Zn incorporated on the Si sublattice where Si-terminated CoSi2(111) meets β-Si3N4(0001) in a coincidence lattice, area per solute 0.49 nm², supercell with 4:1 surface cells, rotation angle 0°, in-plane strains in Si3N4 of -1.2% and -1.2% by r2SCAN (remark: not checked against measurements; an idealized interface, with no sites tried inside the Si3N4; depends on the coverage, as the cell is narrow) → lowest segregation energy, referenced to a substitutional site in bulk CoSi2 (negative values favour segregation) -0.34 eV
P on a Si site at the Si-terminated CoSi2(111)/N-terminated wurtzite AlN(000-1) coincidence interface, solute substitution for Si at a distance of 2.1 Å from the interface plane, one solute per 1.10 nm², 9:13 surface-cell coincidence, 13.9° rotation, strain on AlN 0.7% and 0.7% by r2SCAN (remark: not checked against measurements; an idealized interface, with no sites tried inside the AlN) → E_seg vs. substitutional solute in bulk CoSi2 (E_seg < 0: segregation favored) -0.18 eV
C on a Si site at the Si-terminated CoSi2(111)/bilayer graphene coincidence interface, 1 solute atom/1.10 nm², supercell matching 3:7 surface cells, rotation θ = 10.9°, ε(graphene) = 0.1%, 0.1% by RPBE+D4 (remark: not checked against measurements; an idealized interface, with no sites tried inside the graphene) → lowest segregation energy, referenced to a substitutional site in bulk CoSi2 (negative values favour segregation) -0.91 eV
Cu in place of Co at the Σ3 (112)[1-10] symmetric tilt boundary of CaF2-structure CoSi2, Co substitutional site, 1.1 Å off the boundary plane, 1 solute/1.04 nm² by r2SCAN (remark: not checked against measurements) → E_seg vs. substitutional solute in bulk CoSi2 (E_seg < 0: segregation favored) -0.20 eV
Sb replacing Si at the CoSi2(111)/Ta(110) coincidence interface (Si-terminated CoSi2, bcc Ta), on the Si site 2.5 Å from the interface, 1 solute atom per 1.22 nm², 5:8 surface cell match, 24.7° rotation, Ta strained by 0.5% and -1.5% by r2SCAN (remark: not checked against measurements; an idealized interface, with no sites tried inside the Ta) → E_seg vs. substitutional solute in bulk CoSi2 (E_seg < 0: segregation favored) 0.12 eV
substitutional Ag on the Si site at the Si-terminated CoSi2(111)/Ta-terminated WC-type TaN(0001) coincidence interface, area per solute 0.86 nm², supercell with 7:12 surface cells, rotation angle 10.9°, in-plane strains in TaN of -2.2% and -2.2% by RPBE (remark: not checked against measurements; an idealized interface, with no sites tried inside the TaN) → lowest segregation energy, referenced to a substitutional site in bulk CoSi2 (negative values favour segregation) -0.83 eV